Q: What does GGA-PBEsol give for orthorhombic Ba2MgS3 (Immm, no. 71) (remark: doubtful)?
A: The hole eff. mass (directional harmonic avg.) is 0.718 mₑ.

Q: What does HSE give for In4P3As (R-3m) (remark: without LO-TO splitting)?
A: The top zone-centre optical mode is 258 1/cm.

Task: estimate the HSE result for monoclinic YIn4GaN6 (C2/m, no. 12) (in the ScIn4GaN6 lattice).
Answer: calculated minimum direct band gap 1.491 eV

Q: What does GGA-PBEsol give for tetragonal LiCd2AlO4 (I-42m, no. 121)?
A: The G_H is 28.59 GPa, the VRH-averaged elastic modulus E is 77.73 GPa, the c11 is 109.7 GPa, the c12 is 72.14 GPa and the c13 is 87.98 GPa.

Task: estimate the GGA-PBEsol result for CoPdAs (F-43m).
Answer: B_0 177 GPa

Q: What does optB86b-vdW give for orthorhombic HfZrC (Pmn21, no. 31) (in the HfTiC lattice)?
A: The average DOS within approximately ±0.2 eV of the Fermi level is 0.637 states/eV per atom.

Q: What does HSE give for monoclinic ordered CdS0.8Se0.2 (Cm, no. 8)?
A: The lattice parameter along the a axis is 13.92 Å, the b lattice parameter is 4.198 Å, the cell length c is 10.28 Å, the theoretical density is 4.885 g/cm^3, the mean NN distance is 2.558 Å and the β (conventional cell) is 119.5 degrees.

Task: estimate the HSE result for Al3Ga2PAs4 (Imm2) (at 1 GPa).
Answer: lattice parameter along the a axis 3.971 Å, b lattice parameter 3.972 Å, cell length c 28.07 Å, theoretical density 4.133 g/cm^3, mean NN distance 2.426 Å and shortest center-to-vertex distance in the P coordination polyhedron 2.384 Å